Computed values

A surface Mg atom (bonded to 5 O, and to O of the adsorbate; 0.1 Å above the adsorbate-free surface's top heavy atom) beside intact adsorbed acetic acid on clean (100) surface of MgO (surface concentration Γ = 0.71 nm⁻²) was studied in HSE06 ΔSCF on r²SCAN+rVV10 geometries (remark: its calibration, in a metal, may not carry over; at best metastable, as a reacted form is lower), where its E<sub>B</sub>(Mg 2p3/2) (adsorbate-free surface E<sub>vac</sub> = 0, calibrated to one experimental line) equals 53.78 eV.
A Mg atom (bonded to 10 C) of gaseous bis(ethylcyclopentadienyl)magnesium (Mg(EtCp)2) (isolated molecule) was studied in RPBE ΔSCF on r²SCAN+rVV10 geometries (remark: its lab check passed, but lacked some of these elements; its calibration, in a metal, may not carry over), where its Mg 2p3/2 XPS binding energy on the vacuum scale with single-line experimental calibration equals 56.22 eV.
Within HSE06 ΔSCF on r²SCAN+rVV10 geometries, a Mg atom (bonded to 2 C, and to 4 O of the surface) of intact adsorbed MgCp2 on a-Al<sub>2</sub>O<sub>3</sub> (7.2 OH/nm²) (surface concentration Γ = 0.90 nm⁻²) (remark: its lab check passed, but had no case like this; one small patch, and a learned potential made the glass; the surface is metastable, as it has a lower form; partly dissociated, with a bond stretched by over 18%; its calibration, in a metal, may not carry over; a bond of the surface opens) is found to have an E<sub>B</sub>(Mg 2p3/2) (adsorbate-free surface E<sub>vac</sub> = 0, calibrated to one experimental line) of 55.61 eV.
A Mg atom (bonded to 4 O of the surface) of the adsorbed product of the step O-H* + O-Mg(C5H5)* → (O)2Mg* + CpH (earlier: MgCp2 binds at O-H and loses Cp as CpH) on a-SiO<sub>2</sub> (4.1 OH/nm²) (surface concentration Γ = 0.69 nm⁻²) was studied in HSE06 ΔSCF on r²SCAN+rVV10 geometries (remark: its lab check passed, but had no case like this; one small patch, and a learned potential made the glass; the surface is metastable, as it has a lower form; its calibration, in a metal, may not carry over; the product may have lower forms), where its E<sub>B</sub>(Mg 2p3/2) (adsorbate-free surface E<sub>vac</sub> = 0, calibrated to one experimental line) equals 58.10 eV.
A Mg atom (bonded to 2 C, and to 4 Mo of the surface) of intact adsorbed MgCp2 on uncovered (110) face of molybdenum (surface concentration Γ = 0.89 nm⁻²) was studied in PBEsol ΔSCF on r²SCAN+rVV10 geometries (remark: its lab check passed, but had no case like this; partly dissociated, with a bond stretched by over 18%; its calibration, in a metal, may not carry over), where its BE(Mg 2p3/2) relative to the Fermi edge with single-line experimental calibration equals 49.67 eV.
Within PBEsol ΔSCF on r²SCAN+rVV10 geometries, a Mg atom (bonded to 6 C, and to O of the surface) of intact adsorbed MgCp2 on (2×2)-O_hcp/Ru(0001) at θ_O = 0.25 (surface concentration Γ = 0.99 nm⁻²) (remark: its lab check passed, but had no case like this; partly dissociated, with a bond stretched by over 18%; its calibration, in a metal, may not carry over) is found to have a BE(Mg 2p3/2) relative to the Fermi edge with single-line experimental calibration of 50.45 eV.
A Mg atom (bonded to 7 C, and to 2 Si and Ti of the surface) of intact adsorbed MgCp2 on bare C54-TiSi2(001) (coverage 0.64 per nm²) was studied in r²SCAN ΔSCF on r²SCAN+rVV10 geometries (remark: its lab check passed, but had no case like this; the thin slab distorts; the surface is metastable, as it has a lower form; partly dissociated, with a bond stretched by over 18%; its calibration, in a metal, may not carry over), where its BE(Mg 2p3/2) relative to the Fermi edge with single-line experimental calibration equals 50.87 eV.
Within PBEsol ΔSCF on r²SCAN+rVV10 geometries, a Mg atom (bonded to 4 N) of gaseous bis(N,N'-diisopropylacetamidinato)magnesium (Mg(iPr-amd)2) (one molecule in free space) (remark: its lab check passed, but lacked some of these elements; its calibration, in a metal, may not carry over) is found to have a Mg 2p3/2 XPS binding energy on the vacuum scale with single-line experimental calibration of 54.70 eV.
A Mg atom (bonded to 4 C, and to 2 Ru of the surface) of intact adsorbed MgCp2 on clean (110) surface of RuAl (surface concentration Γ = 1.00 nm⁻²) was studied in PBEsol ΔSCF on r²SCAN+rVV10 geometries (remark: its lab check passed, but had no case like this; partly dissociated, with a bond stretched by over 18%; its calibration, in a metal, may not carry over; at best metastable, as a reacted form is lower), where its BE(Mg 2p3/2) relative to the Fermi edge with single-line experimental calibration equals 50.06 eV.
Within HSE06 ΔSCF on r²SCAN+rVV10 geometries, a Mg atom (in HMgO; bonded to O, and to 3 O of the surface) of the adsorbed product of the step O-Mg(C5H5)* + H2O → O-Mg(OH)* + CpH (earlier: MgCp2 binds at O-H and loses Cp as CpH) on a-InGaZnO<sub>4</sub> (6.9 OH/nm²) (surface concentration Γ = 0.86 nm⁻²) (remark: its lab check passed, but had no case like this; one small patch, and a learned potential made the glass; the surface is metastable, as it has a lower form; its calibration, in a metal, may not carry over; the product may have lower forms) is found to have an E<sub>B</sub>(Mg 2p3/2) (adsorbate-free surface E<sub>vac</sub> = 0, calibrated to one experimental line) of 55.87 eV.
A Mg atom (bonded to 6 C, and to 3 Rh of the surface) of intact adsorbed MgCp2 on uncovered (111) face of rhodium (surface concentration Γ = 1.01 nm⁻²) was studied in PBEsol ΔSCF on r²SCAN+rVV10 geometries (remark: its lab check passed, but had no case like this; partly dissociated, with a bond stretched by over 18%; its calibration, in a metal, may not carry over; at best metastable, as a reacted form is lower), where its BE(Mg 2p3/2) relative to the Fermi edge with single-line experimental calibration equals 49.77 eV.